Within transition-state theory on r2SCAN+rVV10 with PBEsol's prefactor, a single In adatom at a B step (with a triangular microfacet) of Pd(111) (remark: this method missed its lab check on barriers; the slab's magnetism may be an artefact) is found to have a Γ<sub>hop</sub> per path for step descent at 25 °C of 78000 s⁻¹, a Γ<sub>hop</sub> per path for step descent at 100 °C of 2.2e+06 s⁻¹, a Γ<sub>hop</sub> per path for step descent at 250 °C of 1e+08 s⁻¹ and a Γ<sub>hop</sub> per path for step descent at 400 °C of 8.5e+08 s⁻¹. Within transition-state theory on r2SCAN+rVV10, a single Co adatom at a close-packed step of Ir(100) (remark: this method missed its lab check on barriers) is found to have a Γ<sub>hop</sub> per path for step descent at 25 °C of 6.4e-08 s⁻¹, a Γ<sub>hop</sub> per path for step descent at 100 °C of 0.00062 s⁻¹, a Γ<sub>hop</sub> per path for step descent at 250 °C of 22 s⁻¹ and a Γ<sub>hop</sub> per path for step descent at 400 °C of 7200 s⁻¹.